Calculated properties

r²SCAN predicts that Hg2ZnTeS2 (Imm2) has a formation energy of -0.4 eV per atom. r²SCAN gives V6SiAs (Pm-3, no. 200) a length of lattice vector a of 4.698 Å.